Simulation summary

We ran PBEsol+SOC on CoPt<sub>3</sub>Ni<sub>4</sub> (P4/mmm, tetragonal) and found that its magnetic moment is 0.62 μB/atom.